Simulation summary

Zr4Te3Se5 [Cm] was studied in r²SCAN+rVV10 (remark: doubtful: it includes the strain energy of another functional's geometry), where its E_mix (ref. ZrTe2 and ZrSe2, both P-3m1) equals 11.12 meV atom⁻¹.